| Formula | Space group | Method | Remark | Theoretical band gap [eV] |
|---|---|---|---|---|
| Cu₂(PO₄)F | Fddd | r²SCANh | - | 2.6 |
| LiC | Immm | r²SCAN | - | 3.8 |
| Zr₂FeNiSb₂ | I-42d | HSE | - | 0.9 |
| LiHoO₂ | I4₁/amd | HSE | 4f levels left out | 6.0 |
| GeCl4 | P21/c | r²SCAN+rVV10 | - | 4.6 |
| Cs₃Au₃Sb₂ | Cmce | HSE | - | 1.7 |
| HfRhSn | P-62c | HSE | - | 0.0 |
| Cs2TlBiF6 | Fm-3m | HSE | - | 3.9 |
| Ba₂ReTcO₆ | Fm-3m | HSE | - | 1.9 |
| LiLu3O5 | P-1 | HSE | - | 5.9 |
| Li₃ScBr₄Cl₂ | C2 | HSE | - | 4.6 |
| In₂Se₂S | Cm | r²SCAN+rVV10 | - | 1.2 |